Simulation summary

An O atom (bonded to 3 Hf at 2.06 to 2.19 Å; 3.7 Å from the defect's centre; 1.9 Å into the amorphous HfO2 from the interface) at a Ge dangling bond (backed by three Ge) (charge 0; spin moment 1 μB; 0.4 Å into the Ge from the interface) in a stack of HfO2/Ge(001) was studied in PBEsol ΔSCF on HSE06 geometries (remark: atoms' shifts narrowly missed their lab check; one small model of the interface; the mean of any spin-split line; includes a wider rearrangement of the stack), where its change in the same atom's O 1s binding energy on introducing the defect equals 0.26 eV.
An O atom (in C4H11O3P; bonded to P, and to Si of the surface) of reacted BuPO3H2 (bonded to the surface, from which Cl came loose) on Si(100)-(2×1) with two Cl atoms per dimer, one at each end (coverage 0.42 × 10¹⁴ cm⁻²) was studied in r²SCAN ΔSCF on r²SCAN+rVV10 geometries (remark: not checked against measurements; other products may be lower), where its core-level O 1s binding-energy shift (relative to O bonded to P in gaseous BuPO3H2) equals 1.84 eV, its initial-state part of the O 1s shift (relative to O bonded to P in gaseous BuPO3H2) equals 3.78 eV and its final-state (screening) part of the O 1s shift (relative to O bonded to P in gaseous BuPO3H2) equals -1.94 eV.
Within LAK ΔSCF on r²SCAN geometries, an O atom (neighbours Ga at 1.87 Å (which has 4 O), In at 2.11 Å (5 O), In at 2.22 Å (5 O); 2.62 Å from the defect) at an O vacancy holding one H (charge +1; as H on metal; the missing O was bonded to 1 In and 2 Ga; nearest metals Ga at 1.8 Å, Ga at 1.9 Å, In at 2.4 Å, Ga at 3.2 Å and Ga at 3.5 Å) in amorphous In-Ga-Zn oxide (In:Ga:Zn = 1:4:1) (remark: not checked against measurements; a learned potential made the glass; without the cell's charged background, about 0.2 eV higher per unit of positive charge) is found to have an O 1s XPS binding energy shift vs. the mean over O atoms in the defect-free film of 0.25 eV.
An O atom (of a hydroxyl; neighbours Ga at 1.89 Å (which has 4 O), Ga at 1.94 Å (4 O); H at 0.968 Å; 0.97 Å from the defect) at interstitial H (charge +1; as a hydroxyl; nearest metals Ga at 2.5 Å, Ga at 2.6 Å, Ga at 3.1 Å, Ga at 3.4 Å and Ga at 3.5 Å) in non-crystalline Ga-Zn oxide of metal composition Ga:Zn = 5:1 was studied in HSE06 ΔSCF on r²SCAN geometries (remark: a learned potential made the glass; without the cell's charged background, about 0.2 eV higher per unit of positive charge), where its O 1s XPS binding energy shift vs. the mean over O atoms in the defect-free film equals 2.47 eV.
Within r²SCAN ΔSCF, an O atom (neighbours In at 2.12 Å (which has 5 O), In at 2.13 Å (5 O), Ga at 2.20 Å (5 O), In at 2.38 Å (6 O); 2.22 Å from the defect) at an O vacancy (charge +2; the missing O was bonded to 4 In; nearest metals In at 2.2 Å, In at 2.3 Å, In at 2.3 Å, In at 2.5 Å and In at 3.6 Å) in non-crystalline In-Ga oxide of metal composition In:Ga = 2:1 (remark: not checked against measurements; a learned potential made the glass; without the cell's charged background, about 0.2 eV higher per unit of positive charge) is found to have an O 1s XPS binding energy shift vs. the mean over O atoms in the defect-free film of 0.14 eV.
Within HSE06 ΔSCF on r²SCAN geometries, an O atom (neighbours Ga at 1.85 Å (which has 4 O), Ga at 1.87 Å (4 O), Ga at 2.01 Å (5 O); 1.96 Å from the defect) at an O vacancy with one H 3.4 Å away (charge +1; as H on metal; the missing O was bonded to 1 In and 3 Ga; the metals nearest to the vacant site are Ga at 1.8 Å, Ga at 2.0 Å, Ga at 2.2 Å, In at 2.7 Å and Ga at 3.3 Å) in non-crystalline In-Ga oxide of metal composition In:Ga = 1:2 (remark: not checked against measurements; a learned potential made the glass; without the cell's charged background, about 0.2 eV higher per unit of positive charge) is found to have an O 1s XPS binding energy shift vs. the mean over O atoms in the defect-free film of 0.69 eV.
Within PBEsol ΔSCF on r²SCAN geometries, Mg on Zr's site next to Ti on Zr's site in monoclinic ZrO2 (space group P21/c) (charge -2, atom: O with 1 Ti at 1.80 Å, 1 Mg at 2.10 Å and 1 Zr at 2.17 Å, 1.8 Å from the defect) (remark: such values missed their lab check) is found to have an O 1s BE shift referenced to the same crystallographic site in the pristine host of -0.39 eV and an O 1s binding energy minus its site-averaged value in the defect-free lattice of -0.61 eV.
An O atom (bonded to 4 Al at 1.88 to 2.02 Å; 4.5 Å from the defect's centre; 2.8 Å into the amorphous Al2O3 from the interface at the Si face (0001) of 4H-SiC) at interstitial H (charge +1; 1.2 Å into the amorphous Al2O3 from the interface at the Si face (0001) of 4H-SiC) in a stack of Al2O3 on 4H-SiC(0001) was studied in r²SCAN ΔSCF on HSE06 geometries (remark: atoms' shifts narrowly missed their lab check; one small model of the interface), where its O 1s core-electron binding energy shift (ΔCEBE), zeroed at the interior average of the amorphous Al2O3 film without the defect equals 0.10 eV.
An added O atom (bonded to 2 Si at 1.59 to 1.66 Å with an angle of 124°; 0.8 Å into the amorphous SiO2 from the interface) at interstitial O (charge -2; 0.8 Å into the amorphous SiO2 from the interface) in a stack of SiO2/Si3N4 was studied in r²SCAN ΔSCF on HSE06 geometries (remark: atoms' shifts narrowly missed their lab check; one small model of the interface; atoms move off their sites), where its O 1s core-electron binding energy shift (ΔCEBE), zeroed at the interior average of the amorphous SiO2 film without the defect equals -2.42 eV.
La on Al's site next to interstitial O in α-Al2O3 (space group R-3c) (charge -2, atom: O with 4 Al at 1.86 to 1.90 Å and 4 O at 2.19 to 2.40 Å, part of the defect) was studied in HSE06 ΔSCF on r²SCAN geometries (remark: such values missed their lab check), where its O 1s XPS chemical shift relative to the defect-free host equals -2.08 eV.
Within LAK ΔSCF on r²SCAN geometries, an O atom (neighbours Zn at 1.92 Å (which has 3 O), In at 2.06 Å (6 O), In at 2.09 Å (4 O); 2.63 Å from the defect) at an O vacancy (charge +2; the missing O was bonded to 3 In; nearest metals In at 2.4 Å, In at 2.5 Å, Zn at 2.8 Å, In at 3.2 Å and In at 3.4 Å) in amorphous In-Zn oxide (In:Zn = 2:1) (remark: not checked against measurements; a learned potential made the glass; without the cell's charged background, about 0.2 eV higher per unit of positive charge) is found to have an O 1s XPS binding energy shift vs. the mean over O atoms in the defect-free film of 0.45 eV.
An O atom (bonded to 1 H at 0.99 Å, 1 Zn at 2.00 Å and 2 In at 2.17 to 2.18 Å; bonded to the added H; 7.3 Å into the amorphous In3GaZn2O8 from the interface) at interstitial H (charge +1; 6.8 Å into the amorphous In3GaZn2O8 from the interface) in a stack of bilayer of a-Al2O3 on top of a-In3GaZn2O8 was studied in PBEsol ΔSCF on HSE06 geometries (remark: atoms' shifts narrowly missed their lab check; one small model of the interface), where its change in the same atom's O 1s binding energy on introducing the defect equals 2.30 eV, its O 1s core-level shift in the initial-state approximation, with respect to the same atom in the absence of the defect equals 1.74 eV and its O 1s ΔBE, final-state part (with defect minus without, same atom) equals 0.56 eV.
Within r²SCAN ΔSCF, a complex of La at the Hf position and H in an interstitial position in monoclinic hafnium oxide (space group P21/c) (charge 0, atom: O with 1 H at 0.98 Å, 2 Hf at 2.18 to 2.20 Å, 1 La at 2.50 Å and 1 O at 2.57 Å, 1.0 Å from the defect) (remark: such values missed their lab check) is found to have an O 1s BE shift referenced to the same crystallographic site in the pristine host of 1.98 eV, an O 1s binding energy minus its site-averaged value in the defect-free lattice of 1.73 eV, an initial-state component of the oxygen 1s XPS chemical shift, referenced to the same crystallographic site in the defect-free host of 1.30 eV and a core-hole screening component of the oxygen 1s XPS chemical shift vs. the same crystallographic site in the defect-free crystal of 0.68 eV.
Within LAK ΔSCF on r²SCAN geometries, an O atom (neighbours Ga at 1.91 Å (which has 4 O), Zn at 2.02 Å (4 O), Zn at 2.07 Å (4 O), In at 2.21 Å (6 O)) in amorphous In-Ga-Zn oxide (In:Ga:Zn = 2:1:3) (defect-free, quenched sample 3) (remark: not checked against measurements; a learned potential made the glass) is found to have an O 1s XPS binding energy shift vs. the mean over O atoms in the defect-free film of 0.18 eV.
A complex of P at the Ge position and Y at the Ge position in alpha-quartz germanium dioxide (charge 0, atom: O with 1 P at 1.49 Å and 1 Y at 2.20 Å, 1.5 Å from the defect) was studied in PBEsol ΔSCF on r²SCAN geometries (remark: such values missed their lab check), where its O 1s XPS chemical shift relative to the defect-free host equals 0.14 eV.
Within PBEsol ΔSCF on HSE06 geometries, an O atom (bonded to 2 Al at 1.76 to 1.78 Å and 1 Ga at 2.22 Å; 4.6 Å from the defect's centre; 1.0 Å into the amorphous Al2O3 from the interface) at an O vacancy (charge 0; 0.8 Å into the β-Ga2O3 from the interface) in a stack of amorphous Al2O3 on (-201) β-Ga2O3 (remark: atoms' shifts narrowly missed their lab check; one small model of the interface; the glass has partly ordered) is found to have a change in the same atom's O 1s binding energy on introducing the defect of 0.02 eV, an O 1s core-level shift in the initial-state approximation, with respect to the same atom in the absence of the defect of -0.02 eV and an O 1s ΔBE, final-state part (with defect minus without, same atom) of 0.04 eV.
An O atom (of a hydroxyl; neighbours Zn at 1.91 Å (which has 4 O), Zn at 1.96 Å (4 O); H at 0.984 Å; 0.98 Å from the defect) at interstitial H (charge +1; as a hydroxyl; nearest metals Zn at 2.3 Å, Zn at 2.4 Å, Ga at 2.5 Å, Zn at 2.8 Å and Zn at 3.0 Å) in amorphous Ga-Zn oxide (Ga:Zn = 1:2) was studied in LAK ΔSCF on r²SCAN geometries (remark: a learned potential made the glass; without the cell's charged background, about 0.2 eV higher per unit of positive charge), where its O 1s XPS binding energy shift vs. the mean over O atoms in the defect-free film equals 0.71 eV.
Within r²SCAN ΔSCF on HSE06 geometries, an O atom (bonded to 1 Al at 1.76 Å, 1 Hf at 2.09 Å and 1 Zr at 2.12 Å; 5.1 Å from the defect's centre; 0.1 Å into the orthorhombic Hf0.5Zr0.5O2 from the interface) at interstitial O (charge 0; 4.1 Å into the amorphous Al2O3 from the interface) in a stack of Hf0.5Zr0.5O2 (orthorhombic, (100) orientation) on Al2O3 (amorphous) (remark: atoms' shifts narrowly missed their lab check; one small model of the interface; the alloy is an ordered stand-in; a lower structure may be missing) is found to have an O 1s CLS referenced to the mean line inside the orthorhombic Hf0.5Zr0.5O2 without the defect of 0.07 eV.
An O atom (bonded to C, and to Ru of the surface; one of 4 alike) of intact adsorbed dicobalt hexacarbonyl tert-butylacetylene on clean Ru(0001) (coverage 0.63 × 10¹⁴ cm⁻²) was studied in r²SCAN ΔSCF on r²SCAN+rVV10 geometries (remark: not checked against measurements; partly dissociated, with a bond stretched by over 18%), where its ΔEB(O 1s) + Φ(adsorbate-free surface), relative to gaseous Co2(CO)6(HC≡CtBu), O bonded to C equals -3.74 eV, its initial-state part of the O 1s shift (relative to O bonded to C in gaseous CCTBA, after adding the adsorbate-free surface's work function) equals -0.72 eV and its final-state (screening) part of the O 1s shift (relative to O bonded to C in gaseous CCTBA, after adding the adsorbate-free surface's work function) equals -3.02 eV.
Within PBEsol ΔSCF on r²SCAN geometries, Cl on O's site next to a vacancy of Cu in Cu2O (space group Pn-3m) (charge 0, atom: O with 3 Cu at 1.81 Å, 1.7 Å from the defect) (remark: such values missed their lab check) is found to have an O 1s XPS chemical shift relative to the defect-free host of -1.29 eV.
Within r²SCAN ΔSCF on r²SCAN+rVV10 geometries, an O atom (in C4H10GaO3; bonded to C and O) of the adsorbed product of the step O-GaEt2* + O3 → O-GaEt(CH2CH2-OOOH)* (earlier: GaEt3 binds at O-H and loses Et as C2H6) on α-cristobalite SiO2(101) with 4.9 single silanols per nm² (coverage 0.61 per nm²) (remark: not checked against measurements; the product may have lower forms; less sure, as electrons probably drifted into a level that the hole pulls down) is found to have an O 1s binding energy minus that of O bonded to O in gaseous O3 of -2.96 eV and a final-state relaxation contribution to the O 1s chemical shift referenced to O bonded to O in the free O3 molecule of -1.70 eV.
An O atom (neighbours Ga at 1.81 Å (which has 4 O), Zn at 2.01 Å (3 O), In at 2.43 Å (6 O), In at 2.51 Å (6 O); 3.15 Å from the defect) at an O vacancy (charge 0; the missing O was bonded to 3 In and 1 Zn; nearest metals In at 1.7 Å, Zn at 1.8 Å, In at 2.1 Å, In at 2.6 Å and Zn at 3.5 Å) in amorphous indium gallium zinc oxide with an atomic ratio of In:Ga:Zn = 2:1:2 was studied in HSE06 ΔSCF on r²SCAN geometries (remark: not checked against measurements; a learned potential made the glass), where its O 1s XPS binding energy shift vs. the mean over O atoms in the defect-free film equals 0.17 eV.
Within r²SCAN ΔSCF on HSE06 geometries, an O atom (bonded to 1 Si at 1.54 Å and 1 Ga at 1.85 Å with an angle of 155°; 2.6 Å from the defect's centre; 1.0 Å into the amorphous SiO2 from the interface at the Ga face (0001) of GaN) at an O vacancy (charge +2; 0.7 Å into the amorphous SiO2 from the interface at the Ga face (0001) of GaN) in a stack of GaN with SiO2 films on its polar faces (remark: atoms' shifts narrowly missed their lab check; one small model of the interface) is found to have an O 1s core-electron binding energy shift (ΔCEBE), zeroed at the interior average of the amorphous SiO2 film without the defect of 0.86 eV.
Within r²SCAN ΔSCF on r²SCAN+rVV10 geometries, a surface O atom (bonded to 2 La, and to Zr of the adsorbate; 0.1 Å below the adsorbate-free surface's top heavy atom; one of 2 alike) beside the adsorbed product of the step O-H* + O-Zr(NMe2)3* → (O)2Zr(NMe2)2* + HNMe2 (earlier: Zr(NMe2)4 binds at O-H and loses NMe2 as HNMe2) on hydroxyl-covered hexagonal La2O3(0001) bearing 10.0 OH groups per square nanometer (coverage 0.83 × 10¹⁴ cm⁻²) (remark: its lab check passed, but had no case like this; one of several forms of this termination; the surface is metastable, as it has a lower form; the substrate's O line converged slowly; the product may have lower forms; a little less sure, as it converged slowly) is found to have a ΔBE(O 1s) vs. the substrate peak of 0.37 eV and an O 1s final-state shift vs. the substrate line of 0.22 eV.
Within LAK ΔSCF on r²SCAN geometries, an O atom (neighbours Ga at 1.92 Å (which has 4 O), Ga at 2.00 Å (4 O), Ga at 2.01 Å (5 O), Ga at 2.34 Å (5 O); 2.07 Å from the defect) at an O vacancy (charge +2; the missing O was bonded to 3 Ga; nearest metals Ga at 1.7 Å, Ga at 2.1 Å, Ga at 2.8 Å, Ga at 3.1 Å and Ga at 3.6 Å) in am-Ga2O3 (remark: not checked against measurements; a learned potential made the glass; includes a lasting rearrangement of the glass; without the cell's charged background, about 0.2 eV higher per unit of positive charge) is found to have an O 1s XPS binding energy shift vs. the mean over O atoms in the defect-free film of 0.95 eV.
An O atom (bonded to 2 Si at 1.67 to 1.68 Å with an angle of 139°; 1.7 Å from the defect's centre; at the interface) at a Si dangling bond (backed by two Si and one O) (charge 0; spin moment 1 μB; 0.7 Å into the Si from the interface) in a stack of HfSiO4/Si(001) was studied in PBEsol ΔSCF on HSE06 geometries (remark: atoms' shifts narrowly missed their lab check; one small model of the interface; the mean of any spin-split line), where its O 1s core-electron binding energy shift (ΔCEBE), zeroed at the interior average of the amorphous HfSiO4 film without the defect equals -0.18 eV.
An O atom (bonded to 1 O at 1.44 Å and 3 Hf at 2.30 to 2.32 Å; 1.4 Å from the defect's centre; 3.2 Å into the amorphous HfO2 from the interface) at an O dangling bond (backed by one Hf) (charge +1; 2.5 Å into the amorphous HfO2 from the interface) in a stack of amorphous HfO2/monolayer WS2 stack was studied in r²SCAN ΔSCF on HSE06+D3(BJ) geometries (remark: atoms' shifts narrowly missed their lab check; one small model of the interface; atoms move off their sites), where its change in the same atom's O 1s binding energy on introducing the defect equals 3.04 eV.
Within r²SCAN ΔSCF on HSE06 geometries, an O atom (bonded to 1 Si at 1.60 Å and 1 Hf at 2.00 Å with an angle of 127°; 2.9 Å from the defect's centre; 1.2 Å into the amorphous SiO2 from the interface) at an O vacancy with added N (charge -1; 0.8 Å into the orthorhombic Hf0.5Zr0.5O2 from the interface) in a stack of orthorhombic Hf0.5Zr0.5O2(100) on amorphous SiO2 (remark: atoms' shifts narrowly missed their lab check; one small model of the interface; the alloy is an ordered stand-in; includes this model's interface dipole) is found to have an O 1s CLS referenced to the mean line inside the orthorhombic Hf0.5Zr0.5O2 without the defect of -0.17 eV.
An O atom (bonded to 2 Si at 1.62 to 1.64 Å with an angle of 132°; 4.2 Å from the defect's centre; 0.9 Å into the amorphous SiO2 from the Si0.75Ge0.25/SiO2 interface at the channel's upper face) at a Si vacancy with added 2 H (charge 0; 2.5 Å into the Si0.75Ge0.25 from the Si0.75Ge0.25/SiO2 interface at the channel's upper face) in a stack of HfO2/SiO2 on Si0.75Ge0.25(001) strained to Si was studied in HSE06 ΔSCF (remark: atoms' shifts narrowly missed their lab check; one small model of the interface; the alloy is an ordered stand-in), where its O 1s XPS chemical shift from the mean line inside the amorphous SiO2 on the top face of the channel in the defect-free stack equals -0.62 eV.
Within LAK ΔSCF on r²SCAN geometries, a hydroxyl's O at interstitial H (charge -1; with two electrons trapped on metals) in amorphous In-Ga oxide (In:Ga = 3:1) (remark: a learned potential made the glass; without the cell's charged background, about 0.2 eV higher per unit of positive charge; most sites may ionize in a larger cell; some sites aren't minima in HSE06; some sites include a lasting rearrangement of the glass; most sites are probably less stable than at charge +1) is found to have a relative O 1s binding energy (O mean in the defect-free film set to zero), mean across the 4 sites with 1 In + 1 Ga coordination of 0.81 eV.
An O atom (bonded to 1 Al at 1.76 Å and 2 Zr at 2.00 to 2.39 Å; 2.1 Å from the defect's centre; 0.4 Å into the amorphous ZrO2 from the interface) at an O vacancy (charge +1; spin moment 1 μB; 0.5 Å into the amorphous Al2O3 from the interface) in a stack of amorphous ZrO2 on amorphous Al2O3 was studied in HSE06 ΔSCF (remark: atoms' shifts narrowly missed their lab check; one small model of the interface; the mean of any spin-split line), where its change in the same atom's O 1s binding energy on introducing the defect equals 0.26 eV.
Within HSE06 ΔSCF, an O atom (bonded to 1 O at 1.45 Å and 2 Zn at 1.99 to 2.04 Å; bonded to the added O; 2.5 Å into the amorphous InGaZnO4 from the interface) at interstitial O (charge 0; 1.7 Å into the amorphous InGaZnO4 from the interface) in a stack of bilayer of a-SiO2 on top of a-InGaZnO4 (remark: atoms' shifts narrowly missed their lab check; one small model of the interface) is found to have an O 1s core-electron binding energy shift (ΔCEBE), zeroed at the interior average of the amorphous InGaZnO4 film without the defect of 1.79 eV.